{"compound": "a-InGaZnO4", "system": "In atom (neighbours O at 2.06, 2.06, 2.11 and 2.14 Å; nearest metal Ga at 3.02 Å; 2.18 Å from the defect) at an O vacancy (charge +1; the missing O was bonded to 3 In; nearest metals In at 1.9 Å, In at 2.0 Å, In at 2.2 Å, Zn at 3.1 Å and In at 3.2 Å)", "method": "HSE06 on r2SCAN geometries", "remark": "not checked against measurements; a learned potential made the glass; it may ionize in a larger cell; this method's Ga and In couplings were 30 to 70% too small in two measured radicals; the isotropic part lacks core polarization; this form is never the stable one in HSE06", "isotropic ¹¹⁵In hyperfine coupling [MHz]": 262, "principal ¹¹⁵In hyperfine value (smallest in size) [MHz]": 252, "principal ¹¹⁵In hyperfine value (middle in size) [MHz]": 254, "principal ¹¹⁵In hyperfine value (largest in size) [MHz]": 280}